formula  space group  system  method  remark  result
BiSbSe2Te  -  2D sheet, +2% equibiaxial in-plane strain  PET-OMat-S (machine-learned potential)  without LO-TO splitting  highest zone-center phonon 165 cm⁻¹
RuSi2  #225  lattice parameters set to CoSi2 values  PBE  -  density of states at the Fermi level 0.694 states/eV per atom
Hf2GeSiO8  #12  -  PBE  -  mean distance from the Hf site to its 6 nearest neighbours 2.071 Å
ZrMoH  Amm2  -  PBEsol  -  density 8.030 g/cm³; mean distance to the nearest neighbour 2.006 Å; lattice constant a 4.451 Å; lattice constant b 3.446 Å; lattice constant c 5.074 Å; mean distance from the Zr site to its first shell of neighbours 2.321 Å